Computed values

Within HSE (33% exact exchange) with charged-cell correction, GaAs, doped with 10^18.1 cm⁻³ Zn, grown at 750 °C with anion share 0.2 and 10^−2 bar of hydrogen, annealed at 500 °C is found to have an acceptor ionization energy of 0.0236 eV. Within GGA-PBE, the (10-11) Au2Ba surface (space group P6/mmm) is found to have a surface energy of 0.4 J m⁻². Within r2SCAN+rVV10, Cs2HF2I (space group P4/mbm) is found to have a self-trapping energy E_ST of a hole of 0.70 eV, a self-trapped hole (STH) level above E_v of 2.17 eV and an activation energy for hole hopping of 0.23 eV. Within r²SCAN, the (331) BiPd2Li surface (space group Fm-3m) is found to have a work function of 3.8 eV. Within r2SCAN, InP (dopant: Mg, doping density: 10^18.4/cm³, growth: 1000 °C at anion share 1) is found to have a log10 of the p-type carrier density in 1/cm³ of 18.31, a log₁₀(compensating charge density/cm⁻³) of 15.77 and a supersaturation expressed as a chemical potential difference of 0.0200 eV. Within HSE (33% exact exchange) defect energies in mass action, SnSe (dopant: Na, doping density: 10^17.5/cm³, growth: 520 °C at anion share 1) is found to have a log10 of the p-type carrier density in 1/cm³ of 19.13, a log₁₀(compensating charge density/cm⁻³) of 14.37 and a supersaturation expressed as a chemical potential difference of -0.419 eV. KIF6 (space group R-3) was studied in r²SCAN, where its effective mass of electrons equals 4.61 m0. CuHfSiAs (space group P4/nmm) was studied in r²SCAN, where its magnetic moment equals 0.0 μB per atom. Si: silicon with 1 B, 1 P and 1 H added, and 1 Si removed, in charge state +1, structure 3b6b69 was studied in PBEsol, where its ΔE vs. initial structure equals -0.74 eV. Within r²SCAN, Ba3NaSbO6 (space group R-3c) is found to have an atomic volume of 17 Å3/atom. Within GGA-PBE, LaMgNi4 (space group F-43m) is found to have an E_form of -0.3 eV/atom. RhCeSb (space group Pnma) was studied in r²SCAN, where its ρ_calc equals 8.95 g/cm^3, its E_compound − E_competing phases equals -34 meV atom⁻¹, its atomization energy per atom equals 5.07 eV/atom and its density of states at the Fermi energy equals 0.98 per eV per atom. Within r2SCAN+rVV10, the (021) surface of LuSeF (space group Cmcm) is found to have a surface energy of 0.7 J m⁻². AlOBr (space group Pmmn) was studied in r2SCAN+rVV10, where its ρ_calc equals 4.15 g/cm^3, its E_compound − E_competing phases equals 50 meV atom⁻¹ and its atomization energy per atom equals 5.07 eV/atom. La3Fe2H13 (space group R-3m) was studied in r²SCAN, where its magnetic moment equals 0.0 μB per atom. Within r²SCAN, ThNF (space group Pnma) is found to have a ρ_calc of 9.79 g/cm^3, an E_compound − E_competing phases of 120 meV atom⁻¹ and an atomization energy per atom of 6.89 eV/atom. Within GGA-PBE, SnYLi (space group F-43m) is found to have an atomic volume of 29 Å3/atom. InSBr (space group P21/m) was studied in r2SCAN+rVV10, where its ρ_calc equals 4.77 g/cm^3, its E_compound − E_competing phases equals 27 meV atom⁻¹ and its atomization energy per atom equals 3.25 eV/atom. Within the Bethe-Salpeter equation (on r2SCAN's bands), ZrCl2 (space group R-3m) is found to have a BSE binding energy of the lowest singlet exciton of 0.229 eV and an exciton singlet–triplet splitting of 146.3 meV. Within r²SCAN, Hg2PCl2 (space group C2/m) is found to have an atomic volume of 24 Å3/atom. BaSrPtAg (space group Pmmn) was studied in GGA-PBE, where its atomic volume equals 32 Å3/atom. cubic AlCs3F6 (element: F, temperature: 800, vacancies: 0) was studied in PET-MAD, by classical dynamics (remark: an upper limit), where its log10 of the F tracer diffusivity (or its upper bound) at 800 K in the defect-free crystal from universal MLIP molecular dynamics equals -8.22 cm²/s and its base-10 logarithm of the fluorine ionic conductivity (or its upper limit) in the pristine crystal at 800 K from molecular dynamics with a universal interatomic potential equals -3.40 S/cm. Within r²SCAN, Cs3SbO4 (space group Pmmn) is found to have a magnetic moment of 0.0 μB per atom. Within r2SCAN, beryllium-doped GaSb containing 40 mol% AlSb, with a dopant concentration of 10^19.5 cm⁻³, after growth in 10^−3 bar of hydrogen at 650 °C and anion share 0.85 followed by annealing at 350 °C is found to have a log10 of the p-type carrier density in 1/cm³ of 19.50, a log₁₀(compensating charge density/cm⁻³) of 14.56, a base-10 logarithm of the equilibrium solubility in cm⁻³ of 20.40 and a supersaturation expressed as a chemical potential difference of -0.424 eV.